Computed values

At the LAK on r²SCAN geometries level, a Zn atom (neighbours O at 1.90, 1.95, 2.07 and 2.11 Å; H at 1.77 Å; nearest metal Ga at 2.91 Å; 1.77 Å from the defect) at interstitial H (charge 0; as H on metal; nearest metals Zn at 1.8 Å, In at 2.4 Å, Zn at 2.6 Å, In at 2.7 Å and Zn at 2.8 Å) in amorphous InGaZnO4 of low density (5.24 g/cm³) (remark: a learned potential made the glass; the structure isn't a minimum in HSE06; this form is never the stable one in HSE06) shows a s contribution to the local spin moment in the PAW sphere of -0.018 electrons, a np↑ − np↓ within the atomic PAW sphere of -0.007 electrons and a d spin density integrated over the atom's PAW sphere of 0.098 electrons.